With r2SCAN, we obtain for a N(O) center in t-HfO2 a number of unpaired electrons (q = +5) of 0.0, a number of unpaired electrons (q = +4) of 1, a number of unpaired electrons (q = +3) of 0.0, a number of unpaired electrons (q = +2) of 1, a number of unpaired electrons (q = +1) of 0.0 and a number of unpaired electrons (q = -1) of 0.0.
With r2SCAN, we obtain for interstitial C in CaF2 (Fm-3m) (remark: the spin is unsure; a lower state may be missing) a number of unpaired electrons (q = +2) of 0.0, a number of unpaired electrons (q = +1) of 1, a number of unpaired electrons (q = 0) of 2, a number of unpaired electrons (q = -1) of 1, a number of unpaired electrons (q = -2) of 2 and a number of unpaired electrons (q = -3) of 1.
Calculations on an Ir(In) center in zinc-blende InP (F-43m) with r²SCAN+rVV10 (remark: the spin is unsure) yield a number of unpaired electrons (q = +2) of 0.0, a number of unpaired electrons (q = +1) of 1, a number of unpaired electrons (q = 0) of 0.0, a number of unpaired electrons (q = -1) of 1, a local magnetic moment on the Ir atom in charge state +1, within its PAW sphere of 0.35 μB and a local magnetic moment on the Ir atom in charge state -1, within its PAW sphere of 0.38 μB.
With r2SCAN, we obtain for a Cu(Si) center in low quartz (SiO2) (remark: the spin is unsure) a number of unpaired electrons (q = +1) of 4, a number of unpaired electrons (q = 0) of 3, a number of unpaired electrons (q = -1) of 2, a number of unpaired electrons (q = -2) of 1, a local magnetic moment on the Cu atom in charge state +1, within its PAW sphere of 1.07 μB and a local magnetic moment on the Cu atom in charge state 0, within its PAW sphere of 1.11 μB.
Calculations on a Na(i) center in cubic diamond (C) with r2SCAN (remark: a lower state may be missing) yield a number of unpaired electrons (q = +1) of 0.0, a number of unpaired electrons (q = 0) of 1 and a local magnetic moment on the Na atom in charge state 0, within its PAW sphere of 0.00 μB.
Calculations on a Ca(Al) center in zinc-blende AlAs with r2SCAN yield a number of unpaired electrons (q = +1) of 0.0, a number of unpaired electrons (q = 0) of 1 and a number of unpaired electrons (q = -1) of 0.0.
Calculations on a B(P) center in zinc-blende AlP (F-43m) with r2SCAN (remark: the spin is unsure) yield a number of unpaired electrons (q = -1) of 1, a number of unpaired electrons (q = -2) of 0.0 and a local magnetic moment on the B atom in charge state -1, within its PAW sphere of 0.23 μB.
With r2SCAN, we obtain for a Ru(i) center in B-Nb2O5 (C2/c) (remark: the spin is unsure; a lower state may be missing) a number of unpaired electrons (q = +6) of 2, a number of unpaired electrons (q = +5) of 3, a number of unpaired electrons (q = +4) of 2, a number of unpaired electrons (q = +3) of 1, a number of unpaired electrons (q = +2) of 0.0 and a number of unpaired electrons (q = +1) of 1.
Calculations on Cr on Al's site in wurtzite AlN (P63mc) with r2SCAN yield a number of unpaired electrons (q = +3) of 0.0, a number of unpaired electrons (q = +2) of 1, a number of unpaired electrons (q = +1) of 2, a number of unpaired electrons (q = 0) of 3, a number of unpaired electrons (q = -1) of 4 and a number of unpaired electrons (q = -2) of 5.
With r2SCAN, we obtain for a P(Ti) center in rutile TiO2 (P4_2/mnm) a number of unpaired electrons (q = +1) of 0.0 and a number of unpaired electrons (q = 0) of 1.
With r²SCAN+rVV10, we obtain for a N(i) center in greenockite (CdS) (remark: the spin is unsure; a lower state may be missing) a number of unpaired electrons (q = +1) of 2, a number of unpaired electrons (q = 0) of 1, a number of unpaired electrons (q = -1) of 0.0, a local magnetic moment on the N atom in charge state +1, within its PAW sphere of 0.70 μB and a local magnetic moment on the N atom in charge state 0, within its PAW sphere of 0.48 μB.
With r2SCAN, we obtain for a P(i) center in rutile MgF2 (remark: the spin is unsure; a lower state may be missing) a number of unpaired electrons (q = +5) of 0.0, a number of unpaired electrons (q = +3) of 0.0, a number of unpaired electrons (q = +2) of 1, a number of unpaired electrons (q = +1) of 0.0, a number of unpaired electrons (q = 0) of 1 and a number of unpaired electrons (q = -1) of 0.0.